Y3InS6 (space group Ia-3) by r²SCAN -> E_f -2.0 eV/atom